Formula; Symmetry; System; Method; Remark; Result
IrPt2Ni5Si8; Pm; -; LDA; -; density of states within about 0.4 eV of the Fermi level 0.263 states/eV per atom
ordered Ta0.8Nb0.2C; R-3m, No. 166; point defect W_Ta (site 1 of 2), W doping level: 8.33%; GGA-PBE; -; density of states within about 0.4 eV of the Fermi level 0.348 states/eV per atom
SnSi4C3Ge2; P3m1; -; GGA-PBEsol; -; density of states within about 0.4 eV of the Fermi level 0.169 states/eV per atom
CoAgAl2; P4/mmm; Pb substituting for Al, 1 in 16; r²SCAN; -; "density of states within about 0.4 eV of the Fermi level 0.241 states/eV per atom; spin polarisation near the Fermi level 11.08 %; net spin moment of the cell 5.379 μB; largest spin moment on one atom 0.821 μB"
Sr2NbTiO6; P4/mmm, No. 123; point defect v_O^0 (next to 1 Nb and 1 Ti), simulation box of 30 atoms; PBEsol+U; -; density of states within about 0.4 eV of the Fermi level 0.295 states/eV per atom
LaCu2Si2; I4/mmm, No. 139; point defect Pt_Cu, substituted fraction x = 1/10; r²SCAN; -; density of states within about 0.4 eV of the Fermi level 0.291 states/eV per atom
ordered Hf0.5Ti1.5N; Pmn2_1, No. 31; point defect C_N (next to 2 Hf and 4 Ti), C doping level: 12.5%; SCAN; -; density of states within about 0.4 eV of the Fermi level 0.483 states/eV per atom
ZrTi2C; P6_3/mmc, No. 194; -; GGA-PBE; -; density of states within about 0.4 eV of the Fermi level 0.820 states/eV per atom
NbWTe2S2; -; sheet; WC; doubtful; density of states within about 0.4 eV of the Fermi level 0.499 states/eV per atom
InSn; Pm-3m, No. 221; point defect Ge_In, substituted fraction x = 1/16; revPBE+D3(BJ); doubtful; density of states within about 0.4 eV of the Fermi level 0.427 states/eV per atom
IrNi7Ge2Si6; Pm, No. 6; -; LDA; -; density of states within about 0.4 eV of the Fermi level 0.299 states/eV per atom
WGe2; I4/mmm; neutral W vacancy, 27-atom cell; LDA; -; density of states within about 0.4 eV of the Fermi level 0.255 states/eV per atom
CaGaGe; P6_3/mmc, No. 194; point defect Ge_Ga^0, simulation box of 36 atoms; GGA-PBE; -; density of states within about 0.4 eV of the Fermi level 0.225 states/eV per atom
BaPd2PAs; P4mm, No. 99; -; GGA-PBE; -; density of states within about 0.4 eV of the Fermi level 0.381 states/eV per atom
HfTi3N4; Pmmm; -; GGA-PBE; -; density of states within about 0.4 eV of the Fermi level 0.408 states/eV per atom
AgSe; F-43m, No. 216; -; GGA-PBE; -; density of states within about 0.4 eV of the Fermi level 0.861 states/eV per atom
MnP-type cobalt arsenide; -; point defect Sn_As, substituted fraction x = 1/16; GGA-PBE; -; "density of states within about 0.4 eV of the Fermi level 0.569 states/eV per atom; net spin moment of the cell 3.41 μB; largest spin moment on one atom 0.290 μB"
ZrTa2Mo3C6; P2/m; -; PW91; -; density of states within about 0.4 eV of the Fermi level 0.418 states/eV per atom
Al2NAs; P-4m2, No. 115; -; revPBE+D3(BJ); -; density of states within about 0.4 eV of the Fermi level 0.196 states/eV per atom
L12 Fe3Pt; -; point defect Co_Fe, Co doping level: 4.17%; GGA-PBE; -; "density of states within about 0.4 eV of the Fermi level 1.079 states/eV per atom; spin polarisation near the Fermi level -49.58 %; net spin moment of the cell 66.54 μB; largest spin moment on one atom 2.734 μB"
permingeatite (Cu3SbSe4); -; point defect W_Sb, substituted fraction x = 1/4; GGA-PBEsol; -; density of states within about 0.4 eV of the Fermi level 0.343 states/eV per atom
A15 Mo3Al; Pm-3n, No. 223; point defect Mo_Al^0, simulation box of 32 atoms; GGA-PBE; -; density of states within about 0.4 eV of the Fermi level 0.544 states/eV per atom
Ti4HgPbC2; P-6m2, No. 187; point defect v_Ti^0 (site 1 of 2), simulation box of 32 atoms; GGA-PBEsol; -; density of states within about 0.4 eV of the Fermi level 0.529 states/eV per atom
FeCo5; P-6m2, No. 187; -; WC; -; "density of states within about 0.4 eV of the Fermi level 1.150 states/eV per atom; spin polarisation near the Fermi level -32.51 %; largest spin moment on one atom 2.149 μB"